First-principles data

We ran PET-OMAD-S (machine-learned potential) on Mg<sub>5</sub>Se<sub>3</sub>STe [Cm] and found that its v<sub>t</sub> (polycrystal) is 3.098 km s⁻¹ and its Θ<sub>D</sub> (elastic) is 371.6 K.
We ran GGA-PBEsol on Cu<sub>2</sub>Ni<sub>7</sub> [P-31m] and found that its v<sub>t</sub> (polycrystal) is 3.166 km s⁻¹ and its Θ<sub>D</sub> (elastic) is 480.5 K.